crystal	symmetry	case	measured	method	remark	result
HgCu2SiS3Se	Cm, no. 8	-	-	WC	-	electron band mass 0.10 m₀
In6NAs5	P3m1, no. 156	point defect In_As^{0} (site 5 of 5), 36 atoms per supercell, pure elements as reference	-	DFT (LDA)	doubtful: it includes the strain energy of another functional's geometry	formation enthalpy 1.75 eV
Al2AgTi	P4mm, no. 99	-	-	DFT-r2SCAN	-	V/N 16.3 Å³/atom
AlCu3	P3m1, no. 156	-	AlCu3 (phase not stated): formation enthalpy -16.8 kcal/mol (298 K)	DFT-r2SCAN	-	ΔE_f -0.05 eV/atom
IrBaGe(100) surface	P4/nmm, no. 129	8.4 Å slab	-	DFT-PBEsol	-	calculated energy gap 0.00 eV
Cd3PbSeTe3	Pmm2, no. 25	point defect V_Pb^{0}, 32 atoms per supercell, pure elements as reference	-	vdW-DF3-opt2	doubtful: it includes the strain energy of another functional's geometry	formation enthalpy 1.70 eV
Mg3ZnIn	C2/m	(001) surface, 9.3 Å film	-	DFT-HSE06	-	WF 4.19 eV
Y3PSe2	-	slab cut parallel to the (10-10) plane, thickness ≈ 14 Å, indexed as {211} in the underlying cubic cell, Sc substituted for the outermost Y	-	DFT-PBEsol	-	DOS within ~0.2 eV of E_F 0.486 states/eV per atom